InAlP2 (P-4m2) with Ge on 6.25% of the P sites (1.4×10²¹ cm⁻³), ordered alloy, periodic array of neutral dopants, at the undoped r2SCAN lattice, no spin-orbit coupling
functional: HSE06 on r2SCAN geometries
remark: not checked against measurements; its carriers are neither clearly free nor bound; the valence band edge is ill-defined
computed band center of the minority-spin Ge p states within the gap relative to E_VBM: 0.56 eV
computed minority-spin Ge p in-gap band minimum relative to the VBM: 0.45 eV
computed top of the spin-minority Ge p states within the gap relative to the valence band maximum: 0.71 eV
filling fraction of the minority-spin Ge p state in the bandgap: 0.0 %
Ge projection of the minority-spin Ge p-like in-gap band: 27 %

C [Fd-3m], vacancy of C next to interstitial H, net spin 0 μB at charge +1 and 1 μB at charge 0
functional: DD-r2SCAN
remark: may be a broken-symmetry spin state
E(+1/0) - E_VBM: 0.47 eV
E_CBM - E(+1/0): 5.12 eV